Within LDA, TiTaNbIr (F-43m) is found to have a mean density of states in a window of roughly ±0.2 eV centred on E_F of 0.763 states/eV per atom and a mean carrier speed at the Fermi energy of 3.936 10⁵ m/s.